Computed values

## bare wurtzite ZnO(10-10), ordered monolayer of the thiol C4H10S (R-SH → RS* + H*, R = butyl, H* on a surface anion), 3.98 molecules per nm², 2 per cell
BEEF-vdW on rev-vdW-DF2 geometries results
remark: this kind of calculation missed its lab check; such changes were mostly too negative
work function change upon coating (vacuum level shift, no band bending): -0.57 eV

## hydrolysis of the Si–Ge bond in the SiGe cluster model Si(OH)3-GeH3 by H2O in aqueous solution, 3 additional explicit water molecules, pure water, associative mechanism
LC-ωPBE-D3(BJ)/SMD//B3LYP-D4 results
remark: this method missed its lab check; ωB97M-V's barriers for Ge and SiGe are far above those from measured etch rates
activation free energy at 25 °C (largest rise from the reactants or any earlier minimum): 94.4 kJ mol⁻¹
log10 of the per-bond transition state theory rate in s⁻¹ at 25 °C in pure H2O: -3.7

## gas-phase reaction GeMe4 + H2O → GeMe3(OH) + CH4
ωB97M(2)//PBE0-D3(BJ) results
remark: not checked against measurements
enthalpy of reaction at 298 K: -54.6 kJ mol⁻¹

## ScSi [Cmcm], interstitial Si
r2SCAN results
remark: this method missed its lab check on diffusion in compounds
migration barrier along the a axis: 1.49 eV
activation energy for diffusion along a (formation + migration), stoichiometric crystal at 300 °C: 4.82 eV
activation energy for migration along [001]: 1.30 eV
activation energy for diffusion along c (formation + migration), stoichiometric crystal at 300 °C: 4.64 eV

## a-In-Ga-O (cation ratio In:Ga = 1:1), O atom (bonded to 3 In and 1 Ga at 2.09 to 2.32 Å), defect-free quenched configuration #2
r2SCAN results
remark: such values missed their lab check; a learned potential made the glass
¹⁷O quadrupole coupling C_Q (eQV_zz/h): -1.79 MHz
quadrupole asymmetry parameter η: 0.72

## (2×1)-reconstructed Si(100) surface with one Si–NH2 and one Si–H per dimer, all Si–NH2 on the same side of the row, Mg atom (bonded to 7 C, and to 2 N of the surface) of intact adsorbed MgCp2, areal coverage of 0.85 per square nanometer
r²SCAN+rVV10 results
remark: partly dissociated, with a bond stretched by over 18%
length of the shortest magnesium–carbon bond: 2.38 Å
max. Mg-C bond distance: 2.48 Å
closest Mg–N contact distance to the surface: 2.25 Å
longest Mg–N(surf) bond length: 2.26 Å
height above the topmost non-hydrogen atom of the adsorbate-free surface: 1.5 Å

## fluorinated m-ZrO2(-111), F areal density 18.0 × 10¹⁴ cm⁻², reaction Zr* + 4 F* + 2 SiBr4(g) → Zr vacancy + ZrF2Br2(g) + 2 SiFBr3(g) at a top Zr atom (originally bonded to already come out onto the surface, 6.4 Å from its site, and has 6 F), reconstructed surface, 1.33 nm² cell
ωB97M-V//r²SCAN+rVV10 results
remark: r2SCAN+rVV10 missed its lab check on which materials etch; the surface has many rebuilt forms, and lower ones may exist; the surface is metastable, as it has a lower form
overall ΔE per removed atom: 1.89 eV

## lone rhenium adatom on suspended monolayer graphene with a subnanometre pore of one missing C6 ring, its 6 rim atoms replaced by nitrogen
r²SCAN+rVV10 results
remark: this method missed its lab check
E_f at the lowest-energy site (μ_Re = bulk Re): 3.49 eV
energy of the lowest-energy site referenced to the adatom on the pristine sheet: -4.30 eV

## F/H-terminated AlN(10-10) (one F per surface Al, one H per surface N), etch step *AlF + *NH + HF(g) + H2O(g) → *AlF-F + *NH-H + H2O(g) (HF splitting its H-F bond over AlF and NH, with H2O as the proton's relay), 0.93 nm² supercell
HSE06-D3(BJ)//r²SCAN+rVV10 results
remark: not checked against measurements
forward barrier from the adsorbed state: 1.67 eV
transition-state energy minus the sum of the isolated reactant energies: 0.55 eV
ΔE‡_rev (from an intermediate): 0.25 eV
largest forward energy span between any two states of the reaction profile, including desorption: 2.13 eV

## clean (001) surface of germanium with 2×1 periodicity, reaction C (adatom) + Ge (top layer) → C (top layer) + Ge (adatom) (an adatom's exchange into the top layer), surface cell area 2.56 nm²
r²SCAN+rVV10 results
zero-point correction to the activation barrier (from an intermediate): -0.02 eV
zero-point vibrational energy (ZPVE) correction to the reaction energy: 0.01 eV

## bare Mo(110), O atom (in C5MoO5; bonded to C, and to Mo of the surface) of the adsorbed product of the step Mo(CO)6 → Mo(CO)5* + CO*, coverage 0.89 per nm²
r²SCAN on r²SCAN+rVV10 geometries results
remark: the product may have lower forms
net Bader charge of the oxygen atom in the ground state: -1.14 e
QTAIM charge of O in the presence of the core hole, including the hole's charge: -0.76 e
adsorbate Bader electron gain in the core-hole state (overstates charge transfer): 0.87

## RuCpEt(CO)2 adsorbed on amorphous Si3N4 with 4.3 NH2 and 4.3 NH per nm², associative (non-dissociative) adsorption at 0.86 nm⁻²
RPBE-D3//r²SCAN+rVV10 results
remark: not checked against measurements; one small patch, and a learned potential made the glass; the surface is metastable, as it has a lower form; at best metastable, as a reacted form is lower in r2SCAN+rVV10
E_ads (negative for stable adsorption): -0.81 eV

## RbCu4S3 [P4/mmm], r2SCAN structure
HSE06 results
ρ₀λ product along a (constant mean free path approximation): 22.0 ×10⁻¹⁶ Ω m²
(ρ₀λ)_c, constant mean free path: 115 ×10⁻¹⁶ Ω m²
ρ×λ figure of merit (constant mean free path, from the isotropic average of the conductivity tensor): 30.2 ×10⁻¹⁶ Ω m²

## zinc-blende Ge0.5Si0.5, substitutional lead on the germanium site (PbGe), ordered approximant, 1×10²⁶ neutral defects/m³
r²SCAN + T-matrix and Boltzmann transport results
remark: this method missed its lab check; the real, disordered material conducts heat much less well
κ_lat at 300 K with the defects modeled as pure mass disorder: 44.3 W/m·K
lattice thermal conductivity at 300 K with defect scattering from force-constant changes only: 97.4 W/m·K

## SiH2Cl2(ads) → SiH2Cl(ads) + Cl(ads) on Ni-terminated δ-Ni2Si(100) (axes b < a < c)
rev-vdW-DF2 results
remark: it probably has a faster way to split
transition-state Cl–Si bond length for the bond being broken: 2.90 Å
imaginary frequency of the transition state (magnitude, rigid slab): 133 cm-1
transition-state net Bader charge of the adsorbate: -0.21 e
ZPE correction to Ea,fwd: -0.03 eV

## a free-standing (-111) film of 6 cation layers cut from monoclinic (P21/c) ZrO2, bare, doped with 2 Al for Zr and 1 O vacancy per 44 Å² cell, dopants in the middle layers
r²SCAN on r²SCAN+rVV10 geometries results
remark: not checked against measurements; the doped film is only metastable
dissolution energy of α-Al₂O₃ in the host, with monoclinic ZrO2 expelled: 1.484 eV per Al
absolute value of the change in the vacuum potential jump on dopant incorporation: 0.05 eV